Q: What does r2SCAN+rVV10 give for a 6-atom Pd cluster on Cu(111) (unreacted with the surface) (remark: this method missed its lab check; a larger cell may hold a lower, longer shape)?
A: The energy of the heaped or upright form less the flat-lying form is 0.94 eV.

Q: What does RPBE give for Rh5/Pt(111) (not reacted with the substrate) (remark: the same calculation in r2SCAN+rVV10 missed its lab check)?
A: The energy of the heaped or upright form less the flat-lying form is 0.51 eV.

Q: What does RPBE give for Cu4/Rh(111) (not reacted with the substrate) (remark: the same calculation in r2SCAN+rVV10 missed its lab check)?
A: The energy of the heaped or upright form less the flat-lying form is 0.66 eV.

Task: estimate the DFT (PBEsol) result for a 6-atom Ru cluster on bare W-terminated WC(0001) (not reacted with the substrate) (remark: the same calculation in r2SCAN+rVV10 missed its lab check).
Answer: energy of the heaped or upright form less the flat-lying form 3.16 eV

Q: What does r2SCAN+rVV10 give for a 3-atom Bi cluster on monolayer MoS2 (unreacted with the surface) (remark: this method missed its lab check)?
A: The energy of the heaped or upright form less the flat-lying form is 1.17 eV.

Q: What does rev-vdW-DF2 give for Ag_4 on α-cristobalite SiO₂(101) with 4.9 F/nm² (not reacted with the substrate) (remark: the same calculation in r2SCAN+rVV10 missed its lab check)?
A: The energy of the heaped or upright form less the flat-lying form is 0.02 eV.

Task: estimate the RPBE result for Al_3 on NH-terminated TiN(111), NH filling every site of the next N layer (not reacted with the substrate) (remark: the same calculation in r2SCAN+rVV10 missed its lab check; an idealized termination).
Answer: energy of the heaped or upright form less the flat-lying form -0.08 eV

Task: estimate the RPBE result for Au_6 cluster on the clean ZrN(100) surface (not reacted with the substrate) (remark: the same calculation in r2SCAN+rVV10 missed its lab check; a larger cell may hold a lower, longer shape; the program warned about an electronic state).
Answer: energy of the heaped or upright form less the flat-lying form 0.77 eV

Task: estimate the rev-vdW-DF2 result for a 2-atom Ru cluster on bare MgO(100) (unreacted with the surface) (remark: the same calculation in r2SCAN+rVV10 missed its lab check).
Answer: energy of the heaped or upright form less the flat-lying form 0.63 eV

Q: What does rev-vdW-DF2 give for a cluster of 6 Pd atoms on graphene (not reacted with the substrate) (remark: the same calculation in r2SCAN+rVV10 missed its lab check)?
A: The energy of the heaped or upright form less the flat-lying form is -1.82 eV.

Task: estimate the HSE06+D3(BJ)//r2SCAN+rVV10 result for a 2-atom Bi cluster on monolayer WSe2 (unreacted with the surface) (remark: the same calculation in r2SCAN+rVV10 missed its lab check).
Answer: energy of the heaped or upright form less the flat-lying form 0.27 eV

Task: estimate the rev-vdW-DF2 result for a 5-atom Ru cluster on bare β-Si₃N₄(0001) (not reacted with the substrate) (remark: the same calculation in r2SCAN+rVV10 missed its lab check; the surface is metastable, as it has a lower form).
Answer: energy of the heaped or upright form less the flat-lying form 1.13 eV